DFT results

Calculations on the band of the O-H stretch of hydrogen-bonded OH bonded to Si (the higher in wavenumber of 2 such; one mode per cell) at the reacting site after the step O-H* + SiMe3(OMe) → O-SiMe2(OMe)* + CH4 on α-cristobalite SiO2(101) surface with 4.9 single silanol groups per nm² (simulation cell of 1.6 nm²) with rev-vdW-DF2 (remark: such values missed their lab check in r2SCAN+rVV10; the product may have lower forms) yield an ω_harm of 3425 1/cm.